Calculated properties

formula & symmetry & functional & result \\
\hline
TlCuRuCl6 & P21 & r2SCAN+rVV10 & magnetisation μ$_{0M}$ 0.11 T \\
Y$_2$V$_3$O$_9$ & #4 & r2SCAN+U & magnetisation μ$_{0M}$ 0.22 T \\
Sr$_2$Eu(BO$_3$)$_2$ & #12 & DFT (r2SCAN) & magnetisation μ$_{0M}$ 0.56 T; spin polarization at E$_F$ 90 % \\
FeCrO$_2$Cl$_2$ & #25 & r2SCAN+U+rVV10 & magnetisation μ$_{0M}$ 0.36 T \\
CrRh$_2$Ir$_5$ & #139 & DFT (r2SCAN) & magnetisation μ$_{0M}$ 0.11 T; spin polarization at E$_F$ 8 % \\
LaFe8Si5 & I4/mcm & DFT (r2SCAN) & magnetisation μ$_{0M}$ 1.16 T; spin polarization at E$_F$ -48 % \\
Cs$_3$CePu$_2$Se$_6$ & #12 & r2SCAN+rVV10 & magnetisation μ$_{0M}$ 0.31 T \\
GdPo & #187 & r2SCAN+rVV10 & magnetisation μ$_{0M}$ 1.44 T; spin polarization at E$_F$ -18 % \\